PBEsol predicts that rhombohedral PbSiC2 (11-20) (R3m, No. 160) (d_slab = 6.8 Å) has a surface energy of 0.59 J/m2.